First-principles data

HSEsol predicts that the (110) facet of La5Ag3 (space group #123) (d_slab = 13.3 Å) (remark: doubtful: it includes the strain energy of another functional's geometry) has a surface formation energy of 0.80 J/m².
vdW-DF2 gives the (100) surface of Pt4CuGa (space group C2/m) (22.0 Å film) (remark: doubtful: it includes the strain energy of another functional's geometry) a surface formation energy of 1.17 J/m².
r2SCAN meta-GGA predicts that the (11-20) facet of Ru2NiCu5 (space group #156) (d_slab = 5.1 Å) has a surface formation energy of 2.17 J/m².
HISS gives the (110) facet of NbV4Pt5 (space group #123) (d_slab = 7.6 Å) (remark: doubtful: it includes the strain energy of another functional's geometry) a surface formation energy of 2.98 J/m².